First-principles data

monoclinic HfO$_{2}$ in P2$_{1}$/c, #14, complex formed by carbon incorporated on the oxygen sublattice and hydrogen at an interstitial site, charge +3, on the O site with 3 Hf at 2.04 to 2.14 Å by r²SCAN (remark: such values missed their lab check, which had only other elements; the frozen core may make Hf's shifts 10 to 20% too large) -> initial-state ΔBE(Hf 4f) vs. defect-free crystal (single atom at r = 2.4 Å from defect center) 0.80 eV, initial-state ΔBE(Hf 4f) vs. defect-free crystal (single atom at r = 2.5 Å from defect center) 0.80 eV, initial-state ΔBE(Hf 4f) vs. defect-free crystal (single atom at r = 2.6 Å from defect center) 0.62 eV, initial-state ΔBE(Hf 4f) vs. defect-free crystal (single atom at r = 3.1 Å from defect center) 0.55 eV, initial-state ΔBE(Hf 4f) vs. defect-free crystal (single atom at r = 3.2 Å from defect center) 0.71 eV, initial-state ΔBE(Hf 4f) vs. defect-free crystal (single atom at r = 3.9 Å from defect center) 0.78 eV